a free-standing (011) film of 8 cation layers cut from polar orthorhombic (Pca21) HfO2, polar axis c, at +1.5% biaxial strain, with 1 × (OH⁻ added on the positive face and H⁺ added on the negative face) per 38 Å² cell by LDA on r2SCAN+rVV10 geometries (remark: not checked against measurements; sensitive to the arrangement of H) => ΔE_vac (P+ surface minus P− surface) 1.35 eV
unsupported 8-cation-layer (101) slab cleaved from ferroelectric o-ZrO2 (Pca21), polar axis c, with 3 H2O taken up on each face per 37 Å² cell by r2SCAN on r2SCAN+rVV10 geometries (remark: not checked against measurements; it may have no barrier to the lower form; sensitive to the arrangement of H; only metastable) => ΔE_vac (P+ surface minus P− surface) -2.50 eV
a free-standing (001) film of 6 cation layers cut from polar orthorhombic (Pca21) Hf0.5Zr0.5O2, polar axis c, Hf and Zr in alternate planes, with 2 HF taken up on each face per 26 Å² cell, faces named by its polarization as cut by r2SCAN on r2SCAN+rVV10 geometries (remark: not checked against measurements; the film left that phase as it relaxed, and what it became depends on the search; sensitive to the arrangement of H) => ΔE_vac (P+ surface minus P− surface) 0.00 eV